Calculated properties

[DFT-PBEsol] Nb2WMo (space group P4/mmm): θD^el = 355.9 K